First-principles data

Iridium incorporated on the gallium sublattice in gallium arsenide (GaAs) (q = +1, S = 1/2, approximately C_3v symmetry) was studied in r²SCAN on HSE06 geometries (remark: sensitive to the k-mesh), where its total spin population on the As atoms equals 0.38 electrons, its total spin population on the Ga atoms equals 0.21 electrons and its total spin population on the Ir atoms equals 0.41 electrons.